crystal & space group & functional & ΔE$_{mix}$ vs. P4/nmm NaBeSb and P4/nmm LiBeSb [meV atom⁻¹] \\
\hline
NaLiBe$_{2}$Sb$_{2}$ & P4mm & r2SCAN & 15.93 \\